Calculated properties

Ga5P2As3 (Imm2), (100) surface, 5.9 Å film
functional: GGA-PBEsol
surface energy σ: 0.8 J m-2

FeSi-type RuSi (P213), (001) surface, 4.7 Å film
functional: GGA-PBE
remark: doubtful: it includes the strain energy of another functional's geometry
surface energy σ: 2.1 J m-2

trigonal YScAlN3 (#156), (11-20) surface plane, 4.7-Å-thick slab
functional: GGA-PBE
remark: doubtful: it includes the strain energy of another functional's geometry
surface energy σ: 2.3 J m-2

monoclinic Hf2TaC3 (#12), (100) surface plane, 6.8-Å-thick slab
functional: GGA-PBE
remark: doubtful: it includes the strain energy of another functional's geometry
surface energy σ: 1.7 J m-2

orthorhombic Y2AlSi2 (#71), (100) surface plane, 6.1-Å-thick slab
functional: LDA
remark: doubtful: it includes the strain energy of another functional's geometry
surface energy σ: 1.7 J m-2

monoclinic CaCd2C3N6 (#12), (010) surface plane, 5.3-Å-thick slab
functional: CHGNet 0.3.0 (machine-learned potential)
surface energy σ: 0.2 J m-2

alpha-bismuth, (0001) surface plane, 7.8-Å-thick slab
functional: WC
remark: doubtful: it includes the strain energy of another functional's geometry
surface energy σ: 0.3 J m-2
lab value: Bi (phase not stated): mean surface energy 0.5 J/m² (513 K)

trigonal ordered Mg0.5Zn0.5O (#156), (11-20) surface plane, 8.2-Å-thick slab
functional: MACE-MPA-0 (machine-learned potential)
surface energy σ: 1.1 J m-2